Simulation summary

Crystal & Space group & Case & Functional & Remark & Result \\
\hline
Pb2TiSiO6 & P4/mmm, #123 & - & TPSS & - & harmonic average of the effective mass of holes over crystal directions 0.388 mₑ \\
NiAgCu5 & R3m, #160 & +2% (0001) biaxial strain & r2SCAN meta-GGA & - & mean atomic volume 13 Å³ per atom \\
PdAgBr6 & C2/m, #12 & - & mBEEF & - & calculated bandgap 0.0 eV \\
MgIn2SiSn2 & Ibam & - & GGA-PBEsol & - & ΔEf 0.1 eV/atom \\
TaTi3SiC2 & Cmcm & - & r2SCAN+SOC & - & ΔEf -0.9 eV/atom \\
Hf2Ti2MoIr3 & I-4m2 & +1% biaxial strain in the (001) plane, other dimensions held & SCAN+rVV10 & doubtful: the average over energy may be far from the value at the Fermi level itself, and can even change the other way & electronic density of states near the Fermi level (within about 0.2 eV) 0.420 states/eV per atom \\
Hg2Pb3S3Se2 & Imm2, #44 & - & PET-OMat-S (machine-learned potential) & - & ΔEf -0.3 eV/atom \\
VAu & P4/mmm & +1.5% uniaxial strain along [001] & GGA-PBEsol & - & mean atomic volume 15 Å³ per atom \\
InGaSSe & R3m, #160 & -1.6% (0001) biaxial strain & evGW@r2SCAN & - & calculated bandgap 2.3 eV \\
SrPdF6 & R-3m & - & r2SCAN meta-GGA & - & a-axis lattice constant 7.225 Å; cell length c 6.933 Å; theoretical density 4.896 g/cm^3; mean nearest-neighbour distance 2.012 Å \\
CaPdAgSn2 & C2, #5 & - & GGA-PBEsol & - & mean atomic volume 23 Å³ per atom \\
ordered Mg0.8Zn0.2S & R3m, #160 & - & GGA-PBEsol & - & ΘD (elastic) 342.7 K \\